First-principles data

When the ZnO(10-10)–IrGe interface is calculated with r²SCAN with HSE06 band edges (remark: this method failed its lab check), the Schottky barrier to the conduction band is -0.07 eV and the Schottky barrier to the valence band is 2.57 eV.
We ran r²SCAN+rVV10 with HSE06 band edges on R-3c Ga2O3(01-12) on Pmc21 InGaN2(010) [wurtzite (10-10)] and found that its valence band lineup (Ga2O3 measured from InGaN2) is -2.15 eV and its conduction band lineup (Ga2O3 measured from InGaN2) is 0.89 eV.
When the amorphous ZrO2–crystalline TaYN2 interface, with 7 O/nm² at the interface is calculated with r2SCAN (remark: a learned potential made the glass), the vacuum work function of the separated metal slab is 4.028 eV.
When the diamond(110)–Ta5Si3 interface is calculated with r²SCAN with HSE06 band edges (remark: this method failed its lab check), the Schottky barrier to the conduction band is 4.16 eV and the Schottky barrier to the valence band is 1.14 eV.
When the GaSb–InxAl1−xSb (x = 0.1875) heterointerface (substrate: In0.1875Al0.8125Sb(001)) is calculated with HSE06 with spin–orbit coupling, the conduction band lineup (In0.1875Al0.8125Sb measured from GaSb) is 0.717 eV, the valence band lineup (GaSb measured from In0.1875Al0.8125Sb) is 0.461 eV, the computed energy gap of GaSb is 0.305 eV and the computed energy gap of In0.1875Al0.8125Sb is 1.482 eV.
When NiAl(110)/LaGaO3(120) (orthorhombic perovskite type) is calculated with r²SCAN+rVV10, the interfacial distance is 2.00 Å.
Experiment gives Al on CdSe a Schottky barrier for electrons of 0.36 eV (n-type). We ran r²SCAN with HSE06 band edges on the CdSe(0001)–Al interface (remark: this method failed a lab check: a barrier's change between two contacts on one III–V crystal; this method failed a lab check: a barrier's change between two nitrides or other such compounds on Si or Ge) and found that its Schottky barrier to the conduction band is -0.38 eV and its Schottky barrier to the valence band is 1.79 eV.
When I4/mmm SrO2(001) on I4/mmm XeF2(101) is calculated with r²SCAN+rVV10 with HSE06 band edges, the valence band lineup (SrO2 measured from XeF2) is 2.01 eV and the conduction band lineup (SrO2 measured from XeF2) is 2.84 eV.
When zircon-type TaBO4(100) on top of hexagonal YCuO2(11-20) is calculated with r²SCAN+rVV10, the work of separation is 1.52 J/m2, the smallest cross-interface atomic separation is 1.93 Å and the interface dipole Δ is 1.57 eV.
We ran r²SCAN+rVV10 with HSE06 band edges on Pd(001) on Nb2O5(100) (B-type pentoxide structure) and found that its Schottky barrier to the conduction band is 0.60 eV.
We ran r2SCAN on the InAlAs2(110)–Bi interface and found that its interface energy E_int is 0.52 J/m2.
When In0.9375Ga0.0625P/In0.9375Al0.0625As0.125P0.875 on In0.5Al0.5As(001) is calculated with HSE06 with spin–orbit coupling, the conduction band lineup (In0.9375Al0.0625As0.125P0.875 measured from In0.9375Ga0.0625P) is 0.026 eV, the valence band lineup (In0.9375Ga0.0625P measured from In0.9375Al0.0625As0.125P0.875) is -0.042 eV, the computed energy gap of In0.9375Ga0.0625P is 1.381 eV and the computed energy gap of In0.9375Al0.0625As0.125P0.875 is 1.366 eV.
When the ZnO(10-10)–Hf2Ga interface is calculated with r2SCAN, the interface energy E_int is -3.24 J/m2.
When Pb(001)/YF3(001) (β-YF3 type) is calculated with r²SCAN+rVV10, the interfacial distance is 2.44 Å.
We ran r²SCAN+rVV10 on R-3m B6P(01-12) on P21/m V2O5(001) and found that its work of separation is 2.14 J/m2, its smallest cross-interface atomic separation is 1.36 Å and its interface dipole Δ is -2.48 eV.
We ran r²SCAN+rVV10 on orthorhombic IrGe(001) on top of tetragonal Ba4Sb2O(001) (remark: this method failed a lab check: work of separation) and found that its work of separation is 1.14 J/m2.
We ran HSE06 with spin–orbit coupling on AlP0.625Sb0.375/In0.625Al0.375P on In0.125Al0.875As(001) and found that its conduction band lineup (In0.625Al0.375P measured from AlP0.625Sb0.375) is 0.285 eV, its valence band lineup (AlP0.625Sb0.375 measured from In0.625Al0.375P) is 0.563 eV, its computed energy gap of AlP0.625Sb0.375 is 1.397 eV and its computed energy gap of In0.625Al0.375P is 2.245 eV.
We ran r2SCAN on the Si(111)–YSi interface, with interfacial S and found that its interface energy E_int is 0.19 J/m2.
When InSb covered by amorphous SixHf1−xO2 (x = 0.7) is calculated with dielectric-dependent PBE0 (remark: a learned potential made the glass; this method failed its lab check), the computed E_g,ins is 8.446 eV.
When tetragonal Nb5Te4(110) on top of tetragonal Ti5Te4(110) is calculated with r²SCAN+rVV10, the work of separation is 0.71 J/m2, the smallest cross-interface atomic separation is 2.74 Å and the CPD is 0.25 eV.
When the GaAs(100)–Ti2AlC interface is calculated with r2SCAN, the interface energy E_int is -0.15 J/m2.
We ran r²SCAN+rVV10 on Pca21 ZrO2(100) on Fm-3m SrSe(100) and found that its work of separation is 0.61 J/m2, its smallest cross-interface atomic separation is 2.44 Å and its interface dipole Δ is 0.31 eV.
We ran r²SCAN+rVV10 on AlB2-type YSi2(10-11) on top of trigonal CaMg2N2(0001) and found that its smallest cross-interface atomic separation is 1.74 Å and its interface dipole Δ is 1.36 eV.
When tetragonal Ta4N5(001) on top of hexagonal MnTe(11-20) is calculated with r²SCAN+rVV10, the smallest cross-interface atomic separation is 2.15 Å and the interface dipole Δ is -1.65 eV.
We ran r²SCAN+rVV10 with HSE06 band edges on a film of cubic TmMg(100) on trigonal Si3N4(10-10) (remark: this method failed a lab check: a barrier's change between two metals on one substrate; 4f levels left out) and found that its Schottky barrier to the conduction band is 2.64 eV and its Schottky barrier to the valence band is 3.50 eV.
When AgMg(110) on TiAl-ended Ti3AlN(111) (antiperovskite structure) is calculated with r²SCAN+rVV10, the work of separation is 2.86 J/m2, the interfacial work of adhesion (bounded above by 2γ of the metal) is 2.18 J/m2, the wetting angle is 0 degrees and the interfacial distance is 2.30 Å.
When cubic PbTiO3(100) with a cubic Si(100) overlayer is calculated with r²SCAN+rVV10 with HSE06 band edges, the valence band lineup (Si measured from PbTiO3) is 1.90 eV and the conduction band lineup (Si measured from PbTiO3) is 0.31 eV.
We ran r²SCAN+rVV10 with dielectric-dependent hybrid r²SCAN band edges on hexagonal WSe2(0001) with an ε-GaSe(0001) overlayer (remark: this method missed its lab check) and found that its valence band lineup (GaSe measured from WSe2) is -0.54 eV and its conduction band lineup (GaSe measured from WSe2) is 0.23 eV.
When body-centered tetragonal In(101) on top of hexagonal Ti(0001) is calculated with r²SCAN+rVV10, the work of separation is 2.71 J/m2, the smallest cross-interface atomic separation is 2.69 Å and the CPD is -0.67 eV.
When the 4H-SiC(0001)–MoNi3 interface is calculated with r²SCAN with HSE06 band edges (remark: this method failed its lab check), the Schottky barrier to the conduction band is 1.52 eV and the Schottky barrier to the valence band is 1.61 eV.
We ran r²SCAN+rVV10 on trigonal Ti6O(0001) on top of cubic GaSb(111)A and found that its smallest cross-interface atomic separation is 2.63 Å and its interface dipole Δ is 0.99 eV.
When tetragonal CuAlS2(110) on top of tetragonal InGaAs2(100) [zincblende (110)] is calculated with r²SCAN+rVV10, the work of separation is 0.46 J/m2, the smallest cross-interface atomic separation is 2.34 Å and the interface dipole Δ is 0.39 eV.